DFT results

linear response in PBEsol predicts that rhombohedral Zr-Ni-Al compound Zr₂NiAl₃ (R3̄m) has an electron-phonon coupling parameter λel-ph of 0.41.